DFT results

LDA gives Ti4Si3Ge in Fmmm an average DOS within approximately ±0.4 eV of the Fermi level of 0.646 states/eV per atom. PBEsol gives CrTe2 in Pa-3 ((001)-layered antiferromagnetic order) an average DOS within approximately ±0.4 eV of the Fermi level of 0.629 states/eV per atom, a largest atomic spin magnetic moment of 2.395 Bohr magnetons and a ΔE vs. ferromagnetic start of 47.54 meV per Cr atom. PBEsol predicts that Ni2Ti2GeSi in P21/m (-1% (010) biaxial strain) (remark: doubtful: the average over energy may be far from the value at the Fermi level itself, and can even change the other way) has an average DOS within approximately ±0.4 eV of the Fermi level of 0.543 states/eV per atom. PBE+SOC gives MoW3Te8 in Pm (2 GPa) an average DOS within approximately ±0.4 eV of the Fermi level of 0.320 states/eV per atom. PBEsol gives CsCl-type MnPd an average DOS within approximately ±0.4 eV of the Fermi level of 0.592 states/eV per atom and a largest atomic spin magnetic moment of 3.773 Bohr magnetons. Measurements on MnPd (P4/mmm) find an ordered moment of 4.4 μB (for Mn, neutron diffraction). LDA gives Nb2CN in P4/mmm an average DOS within approximately ±0.4 eV of the Fermi level of 0.412 states/eV per atom. WC predicts that Fe in I4/mmm has an average DOS within approximately ±0.4 eV of the Fermi level of 1.279 states/eV per atom and a largest atomic spin magnetic moment of 1.537 Bohr magnetons. Measurements on Fe (γ, Fm-3m) find an ordered moment of 0.7 μB (for Fe, neutron diffraction). PBE gives Pt3P2Se2 in I213 an average DOS within approximately ±0.4 eV of the Fermi level of 0.402 states/eV per atom.